Computed values

| Compound | Theory | Electronic contribution to the dielectric constant | Ionic part of the relative permittivity | Real part of the refractive index | Double refraction | sub-gap reflectivity R | Electronic polarizability αe [Å³ per formula unit] |
|---|---|---|---|---|---|---|---|
| benitoite-type KMgP3O9 | r2SCAN | 2.34 | 2.82 | 1.53 | 0.013 | 0.044 | 13.8 |